Simulation summary

Crystal; Symmetry; Case; Functional; Remark; Result
LiLuNiPb; F-43m; -; HSE06 hybrid DFT; -; "lattice parameter a 6.526 Å; density 10.70 g/cm3; average nearest-neighbor distance 2.826 Å; distance from lithium to the closest atom in its first coordination shell 2.826 Å; longest Li–neighbour distance in the first coordination sphere 2.826 Å"
Cu2SnTe3; Cmc2_1; -; PET-MAD-S 1.6 (machine-learned potential); -; bulk modulus 49 GPa
BaSr3Pd; I4mm; -; r2SCAN meta-GGA; -; V/N 47.9 Å3/atom
BaPtO3; P6_3/mmc; fixed BaNiO3 cell; HSE06 hybrid DFT; -; "computed minimum direct band gap 1.827 eV; directionally averaged hole effective mass (harmonic mean) 0.725 m₀"
ZrNb2Mn; P4/mmm; -; DFT (PBEsol); -; ΔHf 0.02 eV/atom
In5GaAlP7; R3m; -; PET-OMat-S (machine-learned potential); -; "stiffness matrix element C44 30.53 GPa; ν_VRH 0.270; empirical Vickers hardness estimate 5.160 GPa; longitudinal sound speed in the polycrystalline material 5.055 km/s; isotropic aggregate VS 2.836 km/s; θD from the mean sound velocity 322.3 K"
YTi3N4; P6_3/mmc; -; DFT-LDA; doubtful: it includes the strain energy of another functional's geometry; ΔHf -2.08 eV/atom
C7H10O5; P1; -; r²SCAN+D3(BJ); -; lowest q = 0 optical phonon frequency ν_opt (minus sign if imaginary) 63.31 1/cm